Calculated properties

PBEsol ΔSCF on r2SCAN+rVV10 geometries gives a surface Si atom (bonded to 3 Si, and to Ti of the adsorbate; 0.3 Å below the adsorbate-free surface's top heavy atom; one of 2 alike) beside reacted TiI4 (split into I3Ti (on Si) and I (on Si)) on bare (100)-oriented silicon surface with asymmetric dimers in a primitive (2×2) pattern (coverage 0.85 per nm²) (remark: its lab check passed, but had no case like this; other products may be lower) a Si 2p3/2 binding energy (referenced to the vacuum level of the adsorbate-free surface, calibrated to one measured line) of 104.07 eV and a Si 2p3/2 core-level shift with respect to the substrate line of -0.27 eV.